Calculated properties

| compound | symmetry | theory | remark | result |
|---|---|---|---|---|
| MgCdSi2P4 | I-4 | r2SCAN | no self-trapped carrier was found | hole self-trapping energy 0.00 eV |
| trigonal NaScP2S6 | P-31c | r2SCAN+rVV10 | no self-trapped carrier was found | hole self-trapping energy 0.00 eV |
| Cd2GeSiP4 | I-4 | r2SCAN | no self-trapped carrier was found | hole self-trapping energy 0.00 eV |
| tetragonal CuGa2AsTe2 | I-4m2 | r2SCAN | no self-trapped carrier was found | hole self-trapping energy 0.00 eV |
| chalcopyrite ZnSnP2 | - | r2SCAN | no self-trapped carrier was found | hole self-trapping energy 0.00 eV |
| CuIn3Sb2Te2 | P-4m2 | r2SCAN+rVV10 | no self-trapped carrier was found | hole self-trapping energy 0.00 eV |
| LiBiGe3Te5 | R3m | r2SCAN | no self-trapped carrier was found | hole self-trapping energy 0.00 eV |
| orthorhombic Zn2TaN3 | Pmc21 | r2SCAN+rVV10 | - | hole self-trapping energy 0.12 eV; depth of the self-trapped hole's level 0.40 eV |
| Zn5SeS4 | I-4m2 | r2SCAN+rVV10 | no self-trapped carrier was found | hole self-trapping energy 0.00 eV |
| orthorhombic ZrGeTe4 | Cmc21 | r2SCAN+rVV10 | no self-trapped carrier was found | hole self-trapping energy 0.00 eV |
| sulvanite-type Cu3VTe4 | P-43m | r2SCAN+rVV10 | no self-trapped carrier was found | hole self-trapping energy 0.00 eV |
| CuAuAl2O4 | P-6m2 | r2SCAN | no self-trapped carrier was found | hole self-trapping energy 0.00 eV |
| monoclinic BaAuO2 | C2/m | r2SCAN | no self-trapped carrier was found | hole self-trapping energy 0.00 eV |
| tetragonal CdBe4Te5 | I-4m2 | r2SCAN+rVV10 | no self-trapped carrier was found | hole self-trapping energy 0.00 eV |
| chalcopyrite ZnGeP2 | - | r2SCAN+rVV10 | no self-trapped carrier was found | hole self-trapping energy 0.00 eV |
| cubic CsPaO3 | Pm-3m | r2SCAN+rVV10 | no self-trapped carrier was found | hole self-trapping energy 0.00 eV |